Calculated properties

At the vdW-DF-cx level, trigonal Ni₃AuSn₂ in P3m1, #156 (remark: doubtful: it includes the strain energy of another functional's geometry) shows an energy relative to the P6/mmm order with 67% unlike pairs of -23.84 meV/atom. In experiments on SnS2 (P-3m1), the refractive index is 2.16 (along c). At the DD-RSH-CAM level, 4H-SnS₂ shows an onset of strong absorption (10 per μm) of 3.341 eV, a reflectance at 589 nm of 21.53 %, a refractive index at 589 nm of 2.731, an extinction coefficient at 589 nm of 0.000, a refractive index at 193 nm of 3.093 and an extinction coefficient at 193 nm of 1.814. At the TASK level, a sheet of MgCl₂ (remark: doubtful: the result may have an error that comes from the set-up or the analysis) shows a theoretical smallest direct gap of 8.891 eV. When GaP0.5As0.5 (alloy, F-43m) is measured, the smallest direct gap is 2.04 eV (polycrystal, 1e+17 carriers per cm³, 300 K, electroreflectance). According to sX-LDA, rhombohedral ordered GaP₀.₅As₀.₅ in R3̄m, #166 has a theoretical smallest direct gap of 1.290 eV. According to optB88-vdW, rhombohedral ordered Hg₀.₅Zn₀.₅O in R3̄m, #166 has a mean electron effective mass of 0.32 m_e. At the SevenNet-0 (machine-learned potential) level, tetragonal TaNbRu₃Co₃ in P4̄m2, #115 shows a formation energy of -0.1 eV/atom. At the DFT-PBEsol level, trigonal CaScPd₂As₂ in P3̄m1, #164 shows a density of states within about 0.2 eV of the Fermi level of 0.347 states/eV per atom. According to DFT-HSE06, tetragonal Sc₂OsNi in P4/mmm, #123 has an elastic constant C33 of 237.9 GPa, an elastic constant C44 of 56.79 GPa, a Poisson's ratio (Hill average) of 0.276, a longitudinal speed of sound in a polycrystal of 5.160 km/s, a transverse speed of sound in a polycrystal of 2.872 km/s and an elastic Debye temperature of 376.8 K. At the DFT (LDA) level, trigonal TiTaSTe₃ in P3m1, #156 shows a formation energy of -0.7 eV/atom. Measurements on TlF (Pbcm) find a formation enthalpy of -324.7 kJ/mol (298 K). At the rev-vdW-DF2 level, orthorhombic TlF in Pbcm, #57 shows a formation energy of -1.8 eV/atom. According to vdW-DF-cx, trigonal InHgGaF₆ in P312, #149 (remark: doubtful: it includes the strain energy of another functional's geometry) has a formation energy of -2.0 eV/atom. At the optPBE-vdW level, chalcopyrite CdSnAs₂ (+1% uniaxial strain parallel to [100]) shows an energy relative to the unstrained cell of 0.317 meV/atom and a uniaxial stress, positive in tension of 0.381 GPa.